Computed values

r2SCAN meta-GGA run on hexagonal Ho₃RhAu₂Cd₃H₃ (P6̄2m) finished: density ρ = 10.91 g/cc, DOS(EF) = 0.543 per eV per atom